First-principles data

Formula; Space group; Method; Result
HfTiCoCu; F-43m; DFT-r2SCAN; "absolute value of the spin moment μS at the Hf site (SOC included) 0.19 μB; absolute value of the spin moment μS at the Ti site (SOC included) 0.65 μB; absolute value of the spin moment μS at the Co site (SOC included) 1.54 μB; net spin magnetic moment including spin–orbit interaction 0.11 μB per formula unit"
rhombohedral Nb3W(PO4)6; R3, #146; r2SCAN+U; "absolute value of the spin moment μS at the W site (SOC included) 1.46 μB; net spin magnetic moment including spin–orbit interaction 2.96 μB per formula unit"
Ta2Co2Ir; P4/mbm; DFT-r2SCAN; absolute value of the spin moment μS at the Co site (SOC included) 1.03 μB
Y8Bi3Sb3; C2; r2SCAN+rVV10; "absolute value of the spin moment μS at the Y site (SOC included) 0.33 μB; net spin magnetic moment including spin–orbit interaction 5.56 μB per formula unit"
monoclinic PuGeOSe2; P21/m, #11; DFT-r2SCAN; "absolute value of the spin moment μS at the Pu site (SOC included) 3.81 μB; net spin magnetic moment including spin–orbit interaction 4.18 μB per formula unit"
orthorhombic Ni5Pt6P; Immm, #71; DFT-r2SCAN; "absolute value of the spin moment μS at the Pt site (SOC included) 0.21 μB; net spin magnetic moment including spin–orbit interaction 5.50 μB per formula unit"
monoclinic Cs2UI4F2; C2/m, #12; r2SCAN+U; "absolute value of the spin moment μS at the U site (SOC included) 1.48 μB; net spin magnetic moment including spin–orbit interaction 1.91 μB per formula unit"
orthorhombic K3Yb(BO3)2; Pnnm, #58; DFT-r2SCAN; "absolute value of the spin moment μS at the Yb site (SOC included) 0.85 μB; net spin magnetic moment including spin–orbit interaction 0.91 μB per formula unit"
U2Ir2In; P4/mbm; DFT-r2SCAN; absolute value of the spin moment μS at the U site (SOC included) 1.53 μB
monoclinic Ra2CuBr6; P21/c, #14; r2SCAN+U+rVV10; "absolute value of the spin moment μS at the Cu site (SOC included) 0.49 μB; net spin magnetic moment including spin–orbit interaction 1.00 μB per formula unit"
orthorhombic Hf2Fe2In; Cmmm, #65; DFT-r2SCAN; "absolute value of the spin moment μS at the Hf site (SOC included) 0.23 μB; absolute value of the spin moment μS at the Fe site (SOC included) 2.13 μB; net spin magnetic moment including spin–orbit interaction 3.28 μB per formula unit"
monoclinic RhPt3Cu; P21/m, #11; DFT-r2SCAN; "absolute value of the spin moment μS at the Rh site (SOC included) 0.55 μB; absolute value of the spin moment μS at the Pt site (SOC included) 0.15 μB; net spin magnetic moment including spin–orbit interaction 1.00 μB per formula unit"
monoclinic Mn3Pd2Au6; C2/m, #12; DFT-r2SCAN; "absolute value of the spin moment μS at the Mn site (SOC included) 4.17 μB; net spin magnetic moment including spin–orbit interaction 13.38 μB per formula unit"
K2PbPuTe4; P2/m; r2SCAN+rVV10; absolute value of the spin moment μS at the Pu site (SOC included) 4.34 μB
triclinic PuSe2IBr; P-1, #2; r2SCAN+rVV10; absolute value of the spin moment μS at the Pu site (SOC included) 4.09 μB
CePuO4; R-3m; DFT-r2SCAN; "absolute value of the spin moment μS at the Pu site (SOC included) 3.47 μB; net spin magnetic moment including spin–orbit interaction 3.84 μB per formula unit"